{"compound": "LaYO3", "space_group": "#187", "system": "neutral O vacancy (VO), simulation box of 30 atoms", "method": "vdW-DF2", "remark": "doubtful: the moment doesn't fit the electron count, so bands are partly filled on this k-mesh", "theoretical maximum bandgap in the neighbourhood of the Fermi energy [eV]": 1.662, "theoretical gap between the highest occupied and lowest unoccupied levels [eV]": 0.000}